{"formula": "rhombohedral BaTiO3", "sg": "R3m", "case": "La_Ba", "xc": "DD-RSH-CAM", "remark": "not converged with the cell's size; this method missed its lab check on levels", "full width at half maximum of the emission band at 300 K for hole capture at charge 0 [eV]": 0.76}
{"formula": "YAl3N4", "sg": "Cm", "case": "Rh on Al's site, an ordered alloy, on the 2a site with 4 N neighbours at a mean 1.95 Å", "xc": "HSE", "full width at half maximum of the emission band at 300 K for hole capture at charge -1 [eV]": 0.55}